DFT results

r2SCAN meta-GGA run on the Si vacancy on Ni/Si-terminated fluorite NiSi2(110), ideal cut (remark: not checked against measurements; which defect holds an off-stoichiometry is unsure; this ideal face wouldn't be stable in equilibrium) finished: E_f^eff at 300 °C (relative to stoichiometric bulk) = 1.29 eV
HSE06 on r²SCAN+rVV10 geometries run on brookite-type TiO2 in which tin replaces 2 of the titanium atoms in 8 formula units, one quasi-random cell, stress-free, space group Pc (remark: not checked against measurements; the brookite cell's phonons weren't tested) finished: calculated band-gap energy = 4.24 eV
r²SCAN+rVV10 run on methylated amorphous SiO2 (a model of SiOCH), with 2.8 Si-CH3 and 1.4 OH per nm², carrying the product of O-H* + Ru(dmbd)(CO)3 → O-Ru(CO)3(dmbd·H)*, reaction Ru(CO)3(dmbd·H)* + H2 → RuH(CO)3* + dmbd·H2, 1.45 nm² cell (remark: one patch of a glass that a learned potential made; the slab may have a lower form) finished: newly formed Ru-H bond length in the product = 1.61 Å
r2SCAN meta-GGA run on amorphous mixed oxide of indium, gallium and zinc in the atomic proportions 1:4:1, O atom (bonded to 3 Ga; 3.17 Å from the defect) at an O vacancy holding one H (charge -1; as H on metal; the missing O was bonded to 3 Ga; nearest metals Ga at 1.5 Å, Ga at 1.6 Å, Ga at 2.1 Å, Ga at 2.7 Å and Ga at 3.4 Å) (remark: such values missed their lab check; a learned potential made the glass; metals trap two of the electrons, and in HSE06 such forms are almost never as stable as charge +1; the sign means little, as η is near 1) finished: ¹⁷O C_Q = 4.34 MHz, electric field gradient asymmetry parameter = 0.98
DD-PBE0 on HSE06 geometries run on wurtzite ZnO (P63mc), Sb on Zn's site, charge +2, spin 1/2, about C3v symmetry, nucleus: Zn with 4 O at 1.93 to 2.08 Å, 3.35 Å from the atom with the most spin, mean of 6 alike (remark: this charge is never the stable one; the isotropic part lacks core polarization) finished: isotropic hyperfine coupling constant of ⁶⁷Zn = 2.24 MHz, ⁶⁷Zn dipolar hyperfine coupling T (A∥ = a_iso + 2T) = 0.38 MHz
transition-state theory on r²SCAN+rVV10 run on Si(100)-(2×1), with one OH and one H on each dimer, and every OH on the same side of the row, butanethiol adsorbed, 1.18 nm² cell, gas at 10 Pa (remark: not checked against measurements) finished: log10 of the fractional coverage of physisorbed or chemisorbed intact molecules in equilibrium with the gas at 250 °C, not counting reactions = -8.2
r2SCAN meta-GGA run on amorphous In-Zn-O with In:Zn = 1:2, O atom (bonded to 4 Zn; 3.04 Å from the defect) at interstitial H (charge -1; as a hydroxyl; nearest metals Zn at 2.3 Å, Zn at 2.4 Å, Zn at 2.5 Å, In at 2.8 Å and Zn at 3.0 Å) (remark: such values missed their lab check; a learned potential made the glass; metals trap two of the electrons, and in HSE06 such forms are almost never as stable as charge +1) finished: ¹⁷O C_Q = 2.39 MHz, electric field gradient asymmetry parameter = 0.38
r²SCAN + Boltzmann transport with a constant mean free path run on YNiP (P63/mmc), r2SCAN structure (remark: this method missed its lab check; the bands' parts of the mean Hall coefficient nearly cancel, so unequal scattering could change even its sign) finished: initial slope dρ_H/dB of the ordinary Hall resistivity for B ∥ a at 295 K (negative if electron-like) = -3.03 ×10⁻¹⁰ m³/C, 295 K low-field ordinary Hall coefficient (B along c, electrons negative, holes positive) = 6.87 ×10⁻¹⁰ m³/C, ordinary ⟨R_H⟩ (295 K, B → 0, orientation average) = 0.273 ×10⁻¹⁰ m³/C